{"compound": "α-CuGaO2", "system": "shear strain of +2.25% between the [1-100] and [0001] directions", "method": "SOGGA11", "remark": "doubtful", "harmonic mean of the directional hole effective masses [m_e]": 1.016}